Simulation summary

formula, symmetry, functional, reflectance at a wavelength of 450 nm [%], reflectance at a wavelength of 550 nm [%], reflectance at a wavelength of 633 nm [%], reflectance at a wavelength of 650 nm [%]
SrYAgSn, F-43m, r2SCAN, 53, 48, 48, 47
Al₃CuY, Pnma, r2SCAN, 60, 60, 60, 60
ZnCu₂Sc₃, P3̄m1, r2SCAN, 38, 38, 43, 44
Bi₂AuSr₄, R3̄m, r²SCAN+rVV10, 51, 37, 32, 32
Ba2CaZn3, Cmmm, r2SCAN, 57, 59, 58, 58
AuAg₂Ca₂, C2/m, r2SCAN, 60, 62, 60, 60
AuCu₂Pt, Cmmm, r2SCAN, 57, 64, 67, 67
Ni2AgGa, P4/mmm, r2SCAN, 47, 56, 60, 62